Calculated properties

Calculations on the (100) surface plane of ZnNiHf$_2$N (P4/nmm, tetragonal) (13.6 Å thick film) with DFT-r2SCAN yield a vacuum work function of 3.78 eV.
With DFT-HSE06, we obtain for the (101) surface plane of W$_3$B$_2$ (P4/mbm, tetragonal) (5.6 Å thick film) a vacuum work function of 4.19 eV.